First-principles data

crystal, symmetry, functional, bulk modulus [GPa]
Hf5ZrRh4Cu2, I4/mmm, PET-MAD-S 1.6 (machine-learned potential), 141
ordered Sc0.25In0.25Al0.5N, R3m, GAM, 194